Simulation summary

According to HSE06, Ga on Zr's site next to a vacancy of O in monoclinic ZrO2 (P21/c) (charge +2, spin 1/2, on the O site with 3 Zr at a mean 2.09 Å, about C1 symmetry, nucleus: Zr with 7 O at 2.04 to 2.30 Å, 4.47 Å from the atom with the most spin) (remark: the isotropic part lacks core polarization) has an axial ⁹¹Zr hyperfine coupling b (A∥ = a + 2b) of -0.70 MHz.